Simulation summary

Within r2SCAN, Bi4Ta2O11 (P-1) is found to have a bulk modulus K of 88 GPa.

KTc(SO4)2 (R-3) was studied in r2SCAN, where its average volume per atom equals 13.3 Å3/atom.

ordered Ba0.5Ca0.5Te (C2/m) was studied in r²SCAN+rVV10, where its nearest-neighbour Ca–Te distance equals 3.22 Å and its nearest-neighbour Ba–Te distance equals 3.38 Å.

Within r²SCAN+rVV10, Sr2CaLaTe4 (P2/m) is found to have an average volume per atom of 34.7 Å3/atom.